DFT results

[DFT (LDA)] Cd-substituted polar orthorhombic HfO2 with Cd on 9.38% of cation sites and 4.69% of the O sites vacant to compensate it, unstressed, disorder represented by a single Hf29Cd3O61 quasirandom cell: mean static dielectric constant at fixed strain = 22.3, εa at fixed strain (static, long axis) = 20.0, low-frequency dielectric constant along [010], clamped cell = 23.1, static relative permittivity εr along the polar c-axis at constant strain = 23.7